First-principles data

Q: What does rev-vdW-DF2 give for Si-terminated NbSi$_2$(10$\bar{1}$2) with 9.8 Si per nm² preadsorbed plus adsorbed atomic H (periodic surface cell of 1.53 square nanometres) (remark: this method missed its lab check on clean surfaces)?
A: The formation energy relative to H$_2$(g) is -0.46 eV and the ΔΔE_ads vs. clean surface (positive = weaker binding) is -0.01 eV.

Task: estimate the r2SCAN+rVV10 result for Ag/Ta(110) (single adatom, 1.5% biaxial tensile strain).
Answer: nearest-neighbour distance to Ta at the preferred adsorption site 2.75 Å, height above the topmost atom of the clean surface at the most stable adsorption site 2.12 Å, Bader charge in the ground-state adsorption site -0.44 e and adatom local spin magnetic moment, magnitude, by Hirshfeld analysis at the energetically most favorable site 0.00 μ_B

Q: What does rev-vdW-DF2 give for the decomposition SiH$_3$CH$_3$* → CH$_3$* + SiH$_3$* at 0.6 iPr-dad nm⁻² precoverage on Co/Si-terminated CoSi(100) (1.56 nm² cell, iPr-dad: 1,4-diisopropyl-1,4-diazabutadiene) (remark: the barrier may be too high, as the path starts above the reactants' lowest state)?
A: The r(C···Si) of the scissile bond in the transition structure is 2.40 Å, the abs(ν$_{imag}$) at the TS, rigid slab is 377 cm^-1, the net Bader charge on the adsorbate in the activated complex is -0.07 e and the E$_{ZPE}$(TS) − E$_{ZPE}$(IS) is -0.04 eV.

Q: What does r²SCAN give for an O vacancy holding one H in amorphous In-Sn oxide (In:Sn = 5:1) (charge -1, with H bonded to In at 1.91 Å, In at 1.96 Å, and 2.56 Å from the nearest O) (remark: a learned potential made the glass; this method's wavenumbers just missed their lab check)?
A: The wavenumber of the stiffest harmonic H mode is 1446 cm^-1 and the Bader charge of H is -0.50 e.

Q: What does r2SCAN molecular dynamics give for the recoil ejection of Si from the surface of clean Si$_{0.5}$Ge$_{0.5}$(100)-p(2×2) surface with buckled dimers (kick along the outward normal to the Si atom, which has 3 Si-Ge and 1 Si-Si bonds to the surface and lies 1.55 Å below the highest atom, 1.22 nm² cell at 0 K) (remark: not checked against measurements; it probably has to squeeze past another atom; from the kinematics of one elastic head-on hit from behind, so not a sputtering threshold)?
A: The minimum incident He ion energy to reach the recoil threshold is 21.6 eV, the minimum incident Ne ion energy to reach the recoil threshold is 9.69 eV, the minimum incident Ar ion energy to reach the recoil threshold is 9.73 eV, the minimum incident Kr ion energy to reach the recoil threshold is 12.5 eV, the minimum incident Xe ion energy to reach the recoil threshold is 16.2 eV and the threshold electron energy for knock-on ejection is 109 keV.

Q: What does r2SCAN on HSE06 geometries give for the magnesium–molybdenum complex (Mg$_{\mathrm{In}}$–Mo$_{\mathrm{In}}$) in bixbyite In$_2$O$_3$ (Ia$\bar{3}$, No. 206) (charge +1, spin 1/2, on the In site with 6 O at a mean 2.18 Å and the In site with 6 O at a mean 2.19 Å, about C1 symmetry, nucleus: Mg with 5 O at 2.04 to 2.18 Å, part of the defect, 3.45 Å from the atom with the most spin) (remark: the isotropic part lacks core polarization)?
A: The isotropic hyperfine constant a(²⁵Mg) is -0.52 MHz and the anisotropic ²⁵Mg hyperfine coupling constant b (A∥ = a + 2b) is -0.11 MHz.

Q: What does RPBE//rev-vdW-DF2 give for the reaction Ti(N(CH3)2)3(Cp)* + H* → Ti(N(CH3)2)2(Cp)* + HN(CH3)2* on Si/Ti-terminated C54-TiSi2(131) (axes a < b < c) (remark: an adsorbate's ring lies on the surface, and has nearly left its metal; only an estimate, as no saddle converged)?
A: The activation energy relative to the separately adsorbed reactants is 1.22 eV.

Task: estimate the r2SCAN+rVV10//rev-vdW-DF2 result for the reaction Al(N(CH$_3$)$_2$)3* → Al(N(CH$_3$)$_2$)2* + N(CH$_3$)$_2$* on Al-terminated Ni$_2$Al$_3$(10$\bar{1}$1) (remark: the same calculation in rev-vdW-DF2 missed its lab check).
Answer: activation energy from the adsorbed reactant 0.87 eV and apparent activation energy relative to the gas-phase reactant -2.46 eV

Task: estimate the binary-encounter-Bethe (BEB) theory on G0W0 levels//ωB97X-D3(BJ) result for gaseous Sr(C5Me5)2 (name: bis(pentamethylcyclopentadienyl)strontium) (remark: this method missed its lab check).
Answer: maximum of the total ionization cross section σ$_{ion}$(E) for electron collisions 59.9 Å²

Task: estimate the LAK on r2SCAN geometries result for MgZnO2 (Pmc21) with Mo on 3.12% of the Mg sites (6.6×10²⁰ cm⁻³) (ordered alloy, periodic array of neutral dopants, at the undoped r2SCAN lattice, site symmetry 1, no spin-orbit coupling) (remark: not checked against measurements; another form is close in energy, and other methods may prefer it).
Answer: calculated mean E − E$_{VBM}$ of the lowest majority-spin Mo d level in the gap 1.54 eV, calculated bottom of the lowest majority-spin Mo d level in the gap (above the valence band edge) 1.43 eV, calculated top of the lowest in-gap Mo d level in the majority-spin channel, above the VBM 1.66 eV, occupancy of the lowest-energy majority-spin Mo d level within the gap 100 % and share on Mo of the lowest majority-spin Mo d level in the gap 75 %

Q: What does r2SCAN+rVV10 give for RuCp2 adsorbed on hydroxylated tetragonal SrTiO3(001), SrO-ended, with 3.3 OH that bridge two Sr and 3.3 lattice OH per nm² (undissociated, 0.83 molecules/nm²) (remark: the real surface's reconstruction is left out; the surface is metastable, as it has a lower form)?
A: The deformation energy of the substrate is 0.05 eV, the adsorbate strain energy (distortion/interaction analysis) is 0.04 eV, the adsorbate-slab interaction energy, excluding deformation energies is -0.91 eV and the E$_c$^nl contribution to E$_{ads}$ is -0.49 eV.

Q: What does HSE06 on r2SCAN geometries give for an O atom (neighbours Ga at 1.82 Å (which has 3 O), Zn at 1.90 Å (4 O), Ga at 1.96 Å (5 O); 3.02 Å from the defect) at an O vacancy holding one H (charge 0; as H on metal; the missing O was bonded to 1 Ga and 3 Zn; nearest metals Zn at 1.8 Å, Zn at 1.9 Å, Ga at 1.9 Å, Ga at 2.9 Å and Zn at 3.0 Å) in amorphous Ga-Zn oxide (Ga:Zn = 1:1) (remark: not checked against measurements; a learned potential made the glass; it may ionize in a larger cell; this form is never the stable one in HSE06)?
A: The ¹⁷O Fermi contact term is -69.4 MHz, the principal ¹⁷O hyperfine coupling constant of smallest magnitude is -59.7 MHz, the ¹⁷O HFC tensor principal value of intermediate magnitude is -60.2 MHz and the largest-magnitude principal value of the ¹⁷O hyperfine tensor is -88.4 MHz.